Calculated properties

GaAlNAs [P3m1] by DFT-PBE -> formation energy per atom -0.32 eV per atom
La₂HfTiO₇ [Imma] by DFT-r2SCAN -> formation energy per atom -3.80 eV per atom